DFT results

monoclinic Ni<sub>3</sub>IrGeSi<sub>3</sub> [Pm], point defect Ga<sub>Si</sub> (next to 2 Ge, 1 Ir and 5 Ni), 1/12 substitution | r2SCAN | density of states within about 0.4 eV of the Fermi level 0.267 states/eV per atom
Pb3Si2C [I-4m2], neutral Si vacancy, 30-atom cell, from the pure elements | r2SCAN | formation energy -0.59 eV
orthorhombic PtSc<sub>2</sub>(001) surface [Pnma], 16.5 Å thin film | PBEsol (remark: doubtful: it includes the strain energy of another functional's geometry) | surface energy 1.54 J/m2
hcp Sr(10-10) surface [P6<sub>3</sub>/mmc], 10.8 Å thin film | SevenNet-l3i5 (machine-learned potential) | surface energy 0.10 J/m2
Pb2STe [R-3m], neutral S-on-Te antisite, 28-atom cell | HSE06@PBE | calculated widest gap near the Fermi level 1.176 eV | calculated gap between filled and empty levels 1.176 eV
stishovite (SiO<sub>2</sub>) [P4<sub>2</sub>/mnm], (001) surface, 6.7 Å thin film | HSE06@PBE | electron affinity 3.87 eV [experiment: SiO2 (amorphous): electron affinity 0.9 eV (298 K)]
AlIn3P4 [P-43m] | PBEsol | lattice constant a 5.766 Å
triclinic Pb<sub>3</sub>SnGe<sub>4</sub>Si<sub>4</sub> [P1] | PBEsol | formation energy 0.20 eV/atom
rhombohedral BN, isolated sheet, 1 monolayer | LDA | formation energy -1.54 eV/atom
monoclinic Sn<sub>3</sub>TiZrSe<sub>10</sub> [Cm] | PET-OMAD-S (machine-learned potential) (remark: doubtful: it includes the strain energy of another functional's geometry) | formation energy -0.65 eV/atom
willemite-II Si<sub>3</sub>N<sub>4</sub> | PBE0@PBE | calculated widest gap near the Fermi level 6.139 eV | calculated gap between filled and empty levels 6.139 eV [experiment: Si3N4 (γ, spinel, Fd-3m): band gap 5.05 eV]
η-AuSn4 [Ccce] | r2SCAN+rVV10 | density of states within about 0.2 eV of the Fermi level 0.411 states/eV per atom